Formula	Symmetry	System	Theory	Remark	Result
IGZO	P2/m	Si(Ga)-Li(Zn) pair, Ga and Zn ordered in rows, charge 0, atom: Si with 4 O at 1.64 to 1.68 Å, part of the defect	r2SCAN ΔSCF	such values missed their lab check; the frozen core may make Si's shifts 10 to 20% too large	core-level Si 2p binding-energy shift (relative to Si on Ga's site at charge +1) -0.41 eV; initial-state part of the Si 2p shift (relative to Si on Ga's site at charge +1) -0.43 eV; final-state (screening) part of the Si 2p shift (relative to Si on Ga's site at charge +1) 0.02 eV
a-SiO2 with 4.1 OH/nm²	-	etch step (*O)2SiF2 + H2O(g) → (*O)SiF2(OH) + *OH (H2O breaking the Si-O back bond; once the site has reacted with 1 HF), initial Si site coordination: 2 F at 1.57/1.58 Å + 2 O at 1.59/1.61 Å, A_cell = 1.45 nm²	ωB97M-V//r2SCAN+rVV10	not checked against measurements; one patch of a glass that a learned potential made; one site of one small amorphous model; the surface is metastable, as it has a lower form	adsorption energy before reaction (negative if bound) -0.67 eV; reaction energy (from the separated reactants to the product) -0.14 eV; reaction energy (from the separated reactants to the product, at the best site found) -0.44 eV